Crystal, Space group, System, Method, Result
SrHfPt(100) surface, "P4/nmm, no. 129", t_film = 7.0 Å, MS0, calculated band gap E_g 0.0 eV
Zr5C3N2, C2/m, "Mo substituting for Zr (site 3 of 3), 1 in 15", HSE, substitution energy 3.2 eV